{"formula": "PbKCsF₆", "sg": "#156", "xc": "vdW-DF-C09", "remark": "doubtful", "hole effective mass mh* harmonically averaged over directions [m_e]": 4.359}
{"formula": "AgPtBa₂N", "sg": "#123", "xc": "PBEsol", "bulk modulus K [GPa]": 63}
{"formula": "ordered Rb₀.₇₅K₀.₂₅I", "sg": "#65", "xc": "PBEsol", "electron effective mass m* [m_e]": 0.32}
{"formula": "GaInMg₃O₆", "sg": "#160", "xc": "PBEsol", "bulk modulus K [GPa]": 142}
{"formula": "AlMgY", "sg": "#74", "case": "with the lattice vectors of CaMgAl", "xc": "r²SCAN", "electronic density of states near the Fermi level (within about 0.2 eV) [states/eV per atom]": 0.744, "polarization-averaged intraband plasma energy [eV]": 4.028, "(ρλ)_avg over directions [10⁻¹⁶ Ω m²]": 15.05}
{"formula": "Al₃Co₂Mg", "sg": "#123", "case": "with the lattice vectors of MgRu₂Al₃", "xc": "SCAN", "electronic density of states near the Fermi level (within about 0.2 eV) [states/eV per atom]": 0.306, "degree of spin polarisation around EF [%]": 14.49, "largest atomic spin magnetic moment [Bohr magnetons]": 0.887}
{"formula": "GaZn₂Nb", "sg": "#123", "case": "under uniaxial strain of -0.75% in the [100] direction", "xc": "r²SCAN", "frequency of the lowest Γ-point optical mode (negative values denote imaginary frequencies) [cm⁻¹]": 149.1}
{"formula": "1T-chromium disulfide", "xc": "MS1", "magnetic moment [μ_B/atom]": 0.73}